{"formula": "reaction AlH(CH3)2F* + RuF4* → Al(CH3)2F* + RuHF4* on the Al-terminated RuAl(100) surface", "xc": "harmonic transition-state theory on RPBE//rev-vdW-DF2", "remark": "the barrier may be too low, as DFT didn't follow the whole path; a much lower path may exist", "log₁₀(k_1/s⁻¹), forward step, per site with θ = 1 for each adsorbed reactant, T = 200 °C": -1.9, "log₁₀(k_1/s⁻¹), forward step, per site with θ = 1 for each adsorbed reactant, T = 300 °C": 0.8, "log₁₀(k_1/s⁻¹), forward step, per site with θ = 1 for each adsorbed reactant, T = 400 °C": 2.6, "log10 of the backward rate constant in site⁻¹ s⁻¹ at 300 °C and unit coverages": 4.8}
{"formula": "slab model of the tetragonal ZrO2 (001) surface (P42/nmc, free-standing, 6 cation layers)", "case": "hkl in the 3.6 × 3.6 × 5.2 Å cell setting, 3 H2O/26 Å² adsorbed on each face", "xc": "r2SCAN+rVV10", "remark": "not checked against measurements; the film left that phase as it relaxed, and what it became depends on the search; some molecules are loosely bound and turn easily; sensitive to the arrangement of H; the k-mesh can miss a band edge", "ionization energy of the surface with the higher vacuum level [eV]": 5.59, "ionization potential (IP) at the face with the lower vacuum level [eV]": 5.39, "χ (face with higher E_vac) [eV]": 1.18, "χ (surface with lower E_vac) [eV]": 0.99, "calculated band gap E_g (counting any surface states) [eV]": 4.40}
{"formula": "(0001)-oriented wurtzite Al0.67Sc0.33N between shorted (111)-oriented platinum electrodes", "case": "8 cation planes thick, ordered alloy with zigzag chains of the rarer cation, at +2% biaxial strain, fcc Pt strained to fit the film, abrupt single-domain model", "xc": "PBEsol with a finer k-mesh on r2SCAN+rVV10 geometries", "remark": "the same calculation in HSE06 missed its lab check", "conduction-band offset from the electrode Fermi level (P away from the interface) [eV]": 1.33, "conduction-band offset from the electrode Fermi level (P toward the interface) [eV]": 1.43, "E_F − E_V at the interface that the polarisation points away from [eV]": 0.98, "Φ_p (P pointing toward the interface) [eV]": 0.88}
{"formula": "bare Cu(111)", "case": "reaction RuO4 → RuO4* (between the inhibitors) at a full inhibitor layer of butanoic acid (bound by nPrCOOH → C4H7O2* + ½ H2; 6.1 per nm²), 1.48 nm² cell", "xc": "r2SCAN+rVV10", "remark": "not checked against measurements; the inhibitors move aside, over an unknown barrier", "ΔE_rxn (separated reactants → adsorbed products) [eV]": -2.20}